| crystal | system | functional | remark | result |
|---|---|---|---|---|
| In-Ga-O in the amorphous phase (In:Ga at. ratio 2:1) | In atom (bonded to 6 O at 2.16 to 2.28 Å), undefected host, quenched structure no. 8 | r2SCAN | such values missed their lab check, which had only other elements; a learned potential made the glass; the sign means little, as η is near 1 | ¹¹⁵In NQCC (C_Q) -123 MHz; quadrupolar asymmetry parameter ηQ 0.94 |
| In-Zn-O in the amorphous phase (In:Zn at. ratio 2:1) | In atom (bonded to 6 O at 2.08 to 2.41 Å) (the lower in coupling of 2 such), undefected host, quenched structure no. 7 | HSE06 on r2SCAN geometries | such values missed their lab check, which had only other elements; a learned potential made the glass | ¹¹⁵In NQCC (C_Q) -346 MHz |
| In-Zn-O in the amorphous phase (In:Zn at. ratio 5:1) | In atom (bonded to 6 O at 2.10 to 2.33 Å), undefected host, quenched structure no. 7 | HSE06 on r2SCAN geometries | such values missed their lab check, which had only other elements; a learned potential made the glass | ¹¹⁵In NQCC (C_Q) -175 MHz |
| amorphous InGaZnO_x (In/Ga/Zn molar ratio 3/2/1) | In atom (bonded to 5 O at 2.07 to 2.19 Å) (the lower in coupling of 2 such), undefected host, quenched structure no. 6 | HSE06 on r2SCAN geometries | such values missed their lab check, which had only other elements; a learned potential made the glass | ¹¹⁵In NQCC (C_Q) -94 MHz |
| In-Zn-O in the amorphous phase (In:Zn at. ratio 1:1) | In atom (bonded to 6 O; 3.66 Å from the defect) at an O vacancy holding one H (charge -1; as H on metal; the missing O was bonded to 1 In and 2 Zn; nearest metals Zn at 1.7 Å, In at 1.9 Å, Zn at 2.0 Å, Zn at 3.1 Å and Zn at 3.4 Å) | LAK on r2SCAN geometries | such values missed their lab check, which had only other elements; a learned potential made the glass; it may ionize in a larger cell; metals trap two of the electrons, and in HSE06 such forms are almost never as stable as charge +1 | ¹¹⁵In NQCC (C_Q) -215 MHz |